Calculated properties

Formula & Space group & Case & Functional & Long-wave refractive index by independent particles on HSE06's bands & Long-wave birefringence by independent particles on HSE06's bands & measured \\
\hline
lithium thallium molybdenum fluoride (LiTl$_2$MoF$_6$) & No. 225 & wavelength: 193 & HSE06 with independent particles, at long wavelengths & 1.79 & 0.000 & - \\
scandium niobium oxide (ScNbO$_4$) & No. 4 & wavelength: 193 & HSE06 with independent particles, at long wavelengths & 2.12 & 0.144 & - \\
Nb3O7F & Pmmn & wavelength: 193 & HSE06 with independent particles, at long wavelengths & 2.10 & 0.209 & - \\
GeSe & No. 36 & wavelength: 2000 & HSE06 with independent particles, at long wavelengths & 4.46 & 0.804 & GeSe (Pnma): refractive index = 4.25 (at 589 nm) \\